First-principles data

According to DFT-r2SCAN, an O atom (neighbours In at 2.05 Å (which has 5 O), In at 2.06 Å (5 O), In at 2.16 Å (6 O); 2.6 Å from the defect) at an O vacancy (charge +2; the missing O was bonded to 4 In; nearest metals In at 2.3 Å, In at 2.4 Å, In at 2.5 Å, In at 2.8 Å and In at 3.0 Å) in amorphous indium gallium oxide with an atomic In:Ga ratio of 2:1 (remark: such values missed their lab check; a learned potential made the glass) has a nuclear quadrupole coupling constant C_Q of ¹⁷O of 4.30 MHz and an asymmetry parameter η of the electric field gradient tensor of 0.71.
According to HSE06 on r²SCAN geometries, an O atom (bonded to 1 Ga and 2 Zn at 1.80 to 1.94 Å) (the higher in coupling of 2 such) in amorphous gallium zinc oxide with an atomic Ga:Zn ratio of 1:1 (no defects, quench #7) (remark: such values missed their lab check; a learned potential made the glass) has a nuclear quadrupole coupling constant C_Q of ¹⁷O of 4.70 MHz.
At the LAK on r²SCAN geometries level, an O atom (bonded to 3 Ga; 3.63 Å from the defect) at an O vacancy holding two H (charge +2; as one H on metal and a hydroxyl; the missing O was bonded to 3 Ga; nearest metals Ga at 1.9 Å, Ga at 2.3 Å, Ga at 2.5 Å, Ga at 2.7 Å and Ga at 2.9 Å) in a-Ga₂O₃ (remark: such values missed their lab check; a learned potential made the glass) shows a nuclear quadrupole coupling constant C_Q of ¹⁷O of 5.44 MHz.
At the DFT-r2SCAN level, an O atom (bonded to 2 Ga and 1 Zn; 3.37 Å from the defect) at interstitial H (charge -1; as a hydroxyl; nearest metals Zn at 2.5 Å, Ga at 2.5 Å, Zn at 2.5 Å, Ga at 2.7 Å and Zn at 3.0 Å) in amorphous multicomponent oxide with In, Ga and Zn cations in a mole ratio of 1:3:6 (remark: such values missed their lab check; a learned potential made the glass; metals trap two of the electrons, and in HSE06 such forms are almost never as stable as charge +1; includes a lasting rearrangement of the glass) shows a nuclear quadrupole coupling constant C_Q of ¹⁷O of 5.60 MHz and an asymmetry parameter η of the electric field gradient tensor of 0.10.
According to HSE06 on r²SCAN geometries, an O atom (bonded to 2 In and 2 Ga; to 1 In and 2 Ga without the defect; 2.43 Å from the defect) at interstitial H (charge -1; as H on metal; nearest metals Ga at 1.6 Å, Ga at 2.3 Å, Ga at 2.4 Å, Ga at 2.8 Å and Ga at 3.0 Å) in amorphous indium gallium oxide with an atomic In:Ga ratio of 1:5 (remark: such values missed their lab check; a learned potential made the glass; usually not the lowest form at this charge; the sign means little, as η is near 1) has a nuclear quadrupole coupling constant C_Q of ¹⁷O of -2.09 MHz.
At the LAK on r²SCAN geometries level, an O atom (bonded to 1 In and 3 Zn; 3.28 Å from the defect) at an O vacancy holding one H (charge +1; as H on metal; the missing O was bonded to 1 In and 2 Zn; nearest metals Zn at 1.7 Å, Zn at 1.9 Å, In at 2.2 Å, Zn at 3.3 Å and Zn at 3.5 Å) in amorphous indium zinc oxide with an atomic In:Zn ratio of 1:1 (remark: such values missed their lab check; a learned potential made the glass) shows a nuclear quadrupole coupling constant C_Q of ¹⁷O of -2.52 MHz.
At the LAK on r²SCAN geometries level, an O atom (bonded to 2 In and 2 Zn; 3.44 Å from the defect) at an O vacancy holding one H (charge +1; as H on metal; the missing O was bonded to 2 In and 1 Zn; nearest metals Zn at 1.9 Å, In at 2.2 Å, In at 2.5 Å, Zn at 3.2 Å and In at 3.2 Å) in amorphous indium zinc oxide with an atomic In:Zn ratio of 5:1 (remark: such values missed their lab check; a learned potential made the glass) shows a nuclear quadrupole coupling constant C_Q of ¹⁷O of 3.06 MHz.
At the HSE06 on r²SCAN geometries level, an O atom (bonded to 3 Ga at 1.82 to 1.92 Å) (the lower in coupling of 2 such) in amorphous gallium zinc oxide with an atomic Ga:Zn ratio of 5:1 (no defects, quench #4) (remark: such values missed their lab check; a learned potential made the glass) shows a nuclear quadrupole coupling constant C_Q of ¹⁷O of 5.33 MHz.